Computed values

According to r²SCAN, interstitial O in amorphous InGaZnO4 (at a site where it rests at charge 0 as a peroxide ion, with O bonded to Zn at 1.97 Å, Zn at 2.02 Å, In at 2.52 Å, and O bonded to Ga at 1.92 Å, In at 2.23 Å) (remark: a learned potential made the glass; not checked against measurements, and a related check on crystals missed; the RPA puts such levels lower in energy; one site in one model) has a transition level below conduction band (0/-2) of 0.68 eV.
At the rev-vdW-DF2 level, CCC adsorbed on Si-terminated TiSi(210) (axes b < c < a) shows a shortest bond from adsorbate C to surface Si of 1.97 Å, a shortest bond from adsorbate C to surface Ti of 2.12 Å and a longest C-C bond length within the adsorbate of 1.34 Å.
At the r2SCAN + T-matrix and Boltzmann transport level, N on C's site in 3C-SiC (F-43m) (charge +1, no free-carrier scattering, 1e20 defects/cm³, 300 K, relaxation-time approximation) (remark: this method missed its lab check on dopants that give free carriers; the defect's scattering is probably a little low; the change in the bonds probably reaches beyond the atoms calculated) shows a phonon frequency (below which 50% of the heat is carried) of 5.2 THz and a phonon mean free path (below which 50% of the heat is carried) of 620 nm.
At the r²SCAN level, interstitial W in monoclinic HfO2 (P21/c) (charge +2, atom: W with 7 O at 2.05 to 2.32 Å and 3 Hf at 2.55 to 2.83 Å, part of the defect) shows a Bader charge of W (ground state) of 1.59 e.
According to ωB97X-D3(BJ), gaseous GeH3⁺ (singlet, cation of: germyl radical) has a Ge-H distance (center to ligand) of 1.517 Å and a H-Ge-H angle of 120 degrees.
At the r2SCAN+rVV10 level, SiH2(NHtBu)2 adsorbed on bare CoSi2(111), ending in a Si-Co-Si trilayer (coverage 0.91 per nm², reacted: split into SiC8H21N2 (on Co and Si) and H (on Co and Si), 1 Si-H bond opened) (remark: not checked against measurements; other products may be lower) shows a reactive adsorption energy from the gas (negative if exothermic) of -2.86 eV.
According to transition-state theory on r2SCAN+rVV10, HfCl4 adsorbed on a full inhibitor layer of ethanethiol (bound by EtSH → C2H5S* + ½ H2; 6.1 per nm²), less one molecule per cell, on bare (110) face of tungsten (simulation cell cross-section 1.48 nm²) (remark: not checked against measurements; it binds more strongly between the inhibitors; rates may be too high at low temperature; with estimated vibrations) has a Arrhenius activation energy of molecular desorption (250 °C) of 0.43 eV, a log10 of the prefactor of molecular desorption in s⁻¹ (250 °C) of 16.5, a log10 of the rate constant of molecular desorption in s⁻¹ (150 °C) of 11.4, a log10 of the rate constant of molecular desorption in s⁻¹ (250 °C) of 12.4 and a log10 of the rate constant of molecular desorption in s⁻¹ (350 °C) of 13.0.
According to HSE06 ΔSCF on r2SCAN+rVV10 geometries, an Al atom (bonded to 3 Cl, and to O of the surface) of intact adsorbed AlCl3 on amorphous Al2O3 with 7.2 OH per nm² (coverage 0.90 per nm²) (remark: its lab check passed, but had no case like this; one small patch, and a learned potential made the glass; the surface is metastable, as it has a lower form; a bond of the surface opens) has a core-level Al 2p3/2 binding-energy shift (relative to the substrate's own line) of 0.84 eV.
According to HSE06 (relaxed in HSE06), an O vacancy with one H inside, in amorphous InZnO (cation ratio In:Zn = 1:3) (averaged across sites, EF at the CBM, relative to half the O₂ and half the H₂ energies) (remark: a learned potential made the glass; not checked against measurements) has a formation energy (charge +1) of 2.87 eV.
At the r2SCAN+rVV10 level, HfO₂ + 3.12 at.% Ca (cation basis), orthorhombic Pbca, antipolar, with 1.56% of O sites empty to balance the dopant charge (in-plane lattice fixed to the polar phase's (111) plane at -2% biaxial strain, most stable orientation of this phase, one Hf₃₁CaO₆₃ special quasirandom structure) (remark: not checked against measurements) shows a shortest edge of the pseudocubic cell of 4.967 Å, a middle edge of the pseudocubic cell of 5.035 Å and a longest edge of the pseudocubic cell of 5.190 Å.
According to LAK on r2SCAN geometries, an In atom (neighbours O at 2.04, 2.08, 2.09, 2.22 and 2.29 Å; nearest metal Ga at 3.24 Å; 5.14 Å from the defect) at an O vacancy (charge +1; the missing O was bonded to 3 Ga; nearest metals Ga at 2.0 Å, Ga at 2.0 Å, Ga at 2.4 Å, In at 3.4 Å and Ga at 3.7 Å) in amorphous In-Ga oxide (In:Ga = 1:1) (remark: a learned potential made the glass; it may ionize in a larger cell; this form is never the stable one in HSE06) has a net s spin on the atom (in its PAW sphere) of 0.010 electrons, a net p spin on the atom (in its PAW sphere) of 0.004 electrons and a net d spin on the atom (in its PAW sphere) of 0.001 electrons.
According to rev-vdW-DF2, the reaction Ni(tmeda)Cl2* + SiCl3* → Ni(tmeda)Cl* + SiCl4* on Ni-terminated δ-Ni2Si(100) (axes b < a < c) (tmeda: tetramethylethylenediamine) (remark: this method puts whole depositions too far uphill) has a reaction energy (each species adsorbed separately) of -0.23 eV.
At the ωB97M-V with measured sublimation enthalpies and rev-vdW-DF2's formation energy of the solid level, the reaction Ru(Me-amd)2(CO)2(g) + 3 [Al(N(CH3)2)3]2(g) → RuAl6(s) + 2 CH3CHNCH3(g) + 9 HN(CH3)2(g) + 9 CH3NCH2(g) + CH2NH(g) + HCN(g) + 2 CO(g) (Me-amd: N,N'-dimethylacetamidinate) (remark: this method missed its lab check) shows a reaction enthalpy at 298 K of 23.09 eV.
At the optB88-vdW//rev-vdW-DF2 level, the reaction cyclo[CCH2CHCHCHCHCHCH]* → cyclo[CCHCHCHCHCHCHCH]* + H* on Al-terminated θ-CuAl2(001) (remark: not checked against measurements) shows a reaction energy (each species adsorbed separately) of 0.31 eV.
According to CCSD(T)//ωB97X-D3(BJ), the gas-phase conversion of SiHCl₃ to SiCl₃N(CH₃)₂ via protonolysis by HN(CH₃)₂ with release of H₂ has a reaction enthalpy at 298 K of -67.6 kJ/mol.
At the GGA-PBEsol level, Zr-doped CaTiO₃ perovskite (1 Zr replacing Ti per 8 f.u.) (stress-free, space group P1, pseudocubic axes a ≤ b ≤ c, single domain at 0 K and fixed strain) (remark: the same calculation in r2SCAN+rVV10 missed its lab check; the cell is polar, so this may be a frozen ferroelectric's response; r2SCAN+rVV10 overestimates undoped CaTiO3's permittivity) shows a mean static permittivity of 132, a static permittivity along a of 148, a static permittivity along b of 128 and a static permittivity along c of 121.
At the r2SCAN+rVV10 level, a surface Ti atom (bonded to 5 N, and to Cl of the adsorbate; level with the adsorbate-free surface's top heavy atom) beside reacted SiMe3Cl (split into C3H9Si (on N and Ti) and Cl (on Ti)) on TiN(100) (clean surface) (surface coverage 0.86 nm⁻²) (remark: other products may be lower) shows a shortest bond length Ti-N of 2.10 Å, a longest bond length Ti-N of 2.16 Å and a bond length Ti-Cl (to the adsorbate) of 2.40 Å.
At the ωB97X-D3(BJ) level, the reactant complex of the gas-phase reaction Si(CH3)3(NHSi(CH3)3) + Si(OH)(OSiH3)3 → Si(CH3)3(OSi(OSiH3)3) + Si(CH3)3(NH2) (singlet; second reactant: a molecular model of a lone silanol; surface modeled: silica) shows a Si-N distance (bond that the reaction breaks) of 1.76 Å, a Si-N Mayer bond order (bond that the reaction breaks) of 0.97, a H-O distance (bond that the reaction breaks) of 0.99 Å, a H-O Mayer bond order (bond that the reaction breaks) of 0.87, a Si-O distance (bond that the reaction forms) of 3.59 Å and a Si-O Mayer bond order (bond that the reaction forms) of 0.02.
At the ωB97M-V/C-PCM//B3LYP-D4 level, the aqueous cleavage of the Si-Ge bond of SiH2(GeH3)-GeH3 (a cluster model of SiGe) by water (helped by ethylenediamine) (3 further explicit waters, etchant at 1 mol/L, associative path) (remark: this method missed its lab check; the change with temperature is unreliable; ωB97M-V's barriers for Ge and SiGe are far above those from measured etch rates) shows a log10 of the Eyring rate per bond in s⁻¹ (80 °C, 1 mol/L of etchant) of 1.2.
According to HSE06 on r2SCAN+rVV10 geometries, an unsupported 4-cation-layer (001) slab cleaved from ferroelectric o-ZrO₂ (Pca21) ([001] polar axis, fluorine replacing oxygen 2 for 1, 2 O replaced per 27 Å² on each face, face polarity from the unrelaxed cut) (remark: not checked against measurements; the film left that phase as it relaxed, and what it became depends on the search) has an excess energy per surface area (mean of both faces, relative to the crystal and free HF and H2O at 0 K) of -1.508 J/m², an energy relative to the bulk monoclinic (P21/c) phase and free HF and H2O at 0 K of -565.3 meV per cation and a vacuum level at the polarization's positive face minus that at its negative face of 0.00 eV.
According to ωB97M-V//ωB97X-D3(BJ), the gas-phase dissociation AlBr3(py)⁻ → AlBr2(py) + Br⁻ (py: pyridine) (remark: not checked against measurements) has a dissociation energy at 0 K of 2.84 eV.
At the DD-RSH-CAM level, a boron substitutional on barium in rhombohedral TiBaO₃ (remark: not converged with the cell's size; this method missed its lab check) shows a transition level above valence band (+1/0) of 3.75 eV and a transition level below conduction band (+1/0) of 1.55 eV.
According to r2SCAN-D4//ωB97X-D3(BJ), the gas-phase dissociative electron attachment e⁻ + ClO3F → ClO2F⁻ (much stretched) + O (remark: not checked against measurements) has a thermochemical threshold energy at 0 K of -0.05 eV.
At the ωB97X-D3(BJ) level, the abstraction SiH₂I₂(g) + OH(g) → SiHI₂(g) + H₂O(g) shows a O-H distance (new bond in the second product) of 0.96 Å, a O-H Mayer bond order (new bond in the second product) of 1.00 and a Hirshfeld charge on the O in the second product of -0.33 e.
According to r2SCAN-D4//ωB97X-D3(BJ), the product complex (PC) for the ligand exchange Si(CH₃)₄(g) + AlH₃(g) → SiH(CH₃)₃(g) + AlH₂(CH₃)(g) (S = 0) (remark: not checked against measurements) has an enthalpy at 298 K relative to the separated reactants of -40.9 kJ/mol.
At the CCSD(T)//ωB97X-D3(BJ) level, the gas-phase reaction e + BFBr → BF + Br⁺ + 2e (remark: not checked against measurements) shows a thermochemical threshold energy at 0 K of 13.59 eV.
At the PBEsol (partly with r2SCAN force constants) + T-matrix and Boltzmann transport level, a carbon substitutional on boron in BN (F-43m) (+1 charge state, 1 × 10²⁰ defects per cm³, excluding phonon scattering by free carriers) (remark: the same calculation in r2SCAN missed its lab check on dopants that give free carriers; the defect's scattering is probably a little low) shows a lattice thermal conductivity at 200 K of 1640 W/(m K), a lattice thermal conductivity at 400 K of 600 W/(m K) and a lattice thermal conductivity at 600 K of 420 W/(m K).
At the r²SCAN level, an interstitial O₂ molecule in 1:1:4 amorphous In-Ga-Zn oxide (ratio In:Ga:Zn) (site next to a void, relaxing at q = 0 to triplet O₂ with no O–metal bonds) (remark: a learned potential made the glass; not checked against measurements, and a related check on crystals missed; one site in one model; in a larger cell the conduction band may take its electrons) shows a transition level below conduction band (0/-2) of 0.31 eV and a transition level below conduction band (-1/-2) of 0.08 eV.
According to RPBE//r2SCAN+rVV10, the reaction Si-H* + SiMe3(NHSiMe3) → Si-SiMe3* + SiMe3(NH2) (ligand exchange on a hydrogen-ended surface) on H-terminated Si(100)-(2×1) with one H per dimer atom (slab area 1.18 nm² per cell) (remark: not checked against measurements) has an activation barrier (from the adsorbed state) of 2.05 eV, a transition-state energy (relative to the separated reactants) of 2.36 eV, a reverse barrier (from the adsorbed products) of 1.46 eV and an overall barrier (largest rise from any state to a later one, desorption included) of 2.36 eV.
According to r2SCAN+rVV10, an R-stacked bilayer of trigonal prismatic MoSe₂ with the top-layer anions directly above the bottom-layer metal atoms (anion sites in capitals, lowest plane first, at a biaxial strain of +1%) (remark: not checked against measurements) has an electron transfer from the lower layer to the upper of 1.59 ×10¹² cm⁻².
At the ωB97M-V//ωB97X-D3(BJ) level, gaseous Bi(NH2) (name: amidobismuth) shows a ground-state spin multiplicity of 3.
According to rev-vdW-DF2, an isolated O adatom on clean β-Si₃N₄(0001) (remark: the same calculation in r2SCAN+rVV10 missed its lab check on barriers; the surface is metastable, as it has a lower form) has a hopping diffusion barrier in the easiest direction of 1.373 eV.